[DFT (PBEsol)] amorphous SiO2 with 4.1 OH per nm², band of the umbrella of CH3 bonded to C (mixed with the wag of CH2 bonded to C and N; 2 modes per cell) at the reacting site after the step O-H* + SiMe3(NEt2) → O-SiMe2(NEt2)* + CH4, 1.5 nm² cell (remark: not checked against measurements; one small patch, and a learned potential made the glass; the product may have lower forms): infrared intensity (per cell, field normal to the surface) = 8.0 km/mol